{"formula": "Rh5AuZn6", "sg": "Immm, #71", "xc": "DFT (r2SCAN)", "V/N [Å^3/atom]": 13.6}